{"compound": "reaction Rh(CH2CHCHCH2)(Cp)* + H* → Rh(CH2CHCHCH2)* + CpH* on Rh(211) precovered with 11.2 H per nm²", "system": "A = 1.78 nm²", "method": "rev-vdW-DF2", "remark": "this method missed its lab check on clean surfaces' barriers; the barrier may be too low, as DFT didn't follow the whole path; DFT didn't follow the whole path", "activation barrier from the separately adsorbed reactants [eV]": 0.73}
{"compound": "amorphous In-Ga-Zn oxide (In:Ga:Zn = 1:1:2)", "system": "Ga atom (with a share of the trapped electrons; neighbours O at 1.85, 2.00 and 2.00 Å; nearest metal In at 2.67 Å; 3.93 Å from the defect) at interstitial H (charge -1; as a hydroxyl; nearest metals Zn at 2.5 Å, Zn at 2.6 Å, Zn at 2.6 Å, Zn at 2.6 Å and In at 2.7 Å)", "method": "DFT (r2SCAN)", "remark": "such values missed their lab check; a learned potential made the glass; it may ionize in a larger cell; metals trap two of the electrons, and in HSE06 such forms are almost never as stable as charge +1; includes a lasting rearrangement of the glass", "quadrupole coupling C_Q of ⁷¹Ga [MHz]": -30.7, "field-gradient asymmetry η": 0.81}
{"compound": "bare tetragonal SrTiO3(001), SrO-ended", "system": "ordered monolayer of the carboxylic acid C11H5F17O2 (R-COOH → RCOO* + H*, R = 1H,1H,2H,2H-perfluorodecyl, H* on a surface anion), 3.3 molecules per nm², 1 per cell", "method": "rev-vdW-DF2", "remark": "not checked against measurements", "reaction energy per molecule (from the uncoated surface and the gas, negative if favourable) [eV]": -2.75, "reaction energy per area (from the uncoated surface and the gas, negative if favourable) [eV/nm²]": -9.1}
{"compound": "P-doped silica glass (PSG, atomic P/Si = 1/8, Si32P4O74 supercell)", "system": "reaction P=O + HCl → P(Cl)-OH of one molecule with one P=O bond, for a typical P=O bond of 1.45 Å, d(P–O) = 1.45, 1.57, 1.57, 1.58 Å at the attacked P, doubly bonded O coordinated to 1 P", "method": "transition-state theory on r2SCAN+rVV10", "remark": "not checked against measurements; the glass is a bond-switching model; no tunnelling or back reaction", "log10 of the prefactor in s⁻¹ (including the zero-point term, 25 °C)": 11.7, "log10 of the rate constant in s⁻¹ (once the molecule is beside the bond, 400 °C)": 2.7, "log10 of the rate per bond in s⁻¹ (in equilibrium with the gas at 1 bar, 400 °C)": -3.1, "log10 of the prefactor in s⁻¹ (including the zero-point term, 400 °C)": 12.4, "log10 of the rate constant in s⁻¹ (once the molecule is beside the bond, 900 °C)": 7.1, "log10 of the rate per bond in s⁻¹ (in equilibrium with the gas at 1 bar, 900 °C)": 0.7}